First-principles data

CsRbHgGeSe4 in I222; HSE12; energy of mixing ΔE_mix (reference states: Rb2HgGeSe4 and Cs2HgGeSe4, both in space group I-42m): 1.775 meV per atom